Simulation summary

- tetragonal Ni2CeB2C (I4/mmm): r²SCAN electric field gradient Vzz at Ni 2.82 ×10²¹ V/m², asymmetry parameter of the electric field gradient at Ni 0.00, Ni quadrupolar coupling constant CQ (absolute value) 11.1 MHz, highest pure quadrupole resonance frequency of nickel 5.53 MHz, electric field gradient Vzz at B -1.11 ×10²¹ V/m², asymmetry parameter of the electric field gradient at B 0.00
- CsCl-type PdZr: r²SCAN Fermi-level DOS projected onto Zr 4d orbitals (per eV per Zr atom) 1.49, Fermi-level DOS projected onto Pd 4d orbitals (per eV per Pd atom) 0.37